Computed values

MACE-MPA-0 (machine-learned potential) gives tetragonal Hg4 S4 Te1 Zn1 in I-4 an E_f of -0.25 eV/atom.

hybrid DFT (HSE06) predicts that luzonite-type In0.25Ga0.75P has an E_f of -0.44 eV/atom.

AM05 gives monoclinic Na1 P1 S2 in C2/c (remark: doubtful: it includes the strain energy of another functional's geometry) an E_f of -0.53 eV/atom.

PET-OMat-S (machine-learned potential) predicts that Ge3Sn in P-3m1 has an E_f of 0.04 eV/atom.